O loss from MoO2* to form MoO* and O* on the Si-terminated (112) facet of tetragonal-phase MoSi2 already carrying 16.9 Si adatoms per nm² (supercell area of 1.24 nm²) was studied in r2SCAN+rVV10//rev-vdW-DF2 (remark: the same calculation in rev-vdW-DF2 missed its lab check on clean surfaces' barriers; the layer has a lower arrangement that the search missed; the barrier may be far too high, as the path may not begin at the reactant's lowest pose; the surface itself rearranges; counts from the reactant's rearranged layer; the clean surface was searched harder than the layer; no saddle was found on the path), where its change in energy of the proposed path's highest point on going from the clean to the covered surface, both measured from the gas equals -0.24 eV.
Within optB88-vdW//rev-vdW-DF2, the reaction RhCp(CO)2* + H* → Rh(CO)2* + CpH* on Rh(111) precovered with 12.7 H per nm² (1.57 nm² cell) (remark: the same calculation in rev-vdW-DF2 missed its lab check on clean surfaces' barriers; the barrier may be too high, as the path starts above the reactants' lowest state; the clean surface's value is doubtful; no saddle was found on the path; the clean surface's cell may differ in width) is found to have a change in energy of the proposed path's highest point on going from the clean to the covered surface, both measured from the gas of 2.54 eV.